[DFT-PBEsol] ZrAl3 in I4/mmm, #139, atomic site-swapping disorder, D0₂₃-type, degree of long-range order 0.49 on a scale from 0 (random) to 1 (ordered) (remark: a cell changed shape, which a film might not allow): typical nearest-neighbor distance d(Zr–Zr) = 3.01 Å, typical dNN(Zr→Al) = 2.82 Å, typical nearest-neighbor distance d(Al–Al) = 2.77 Å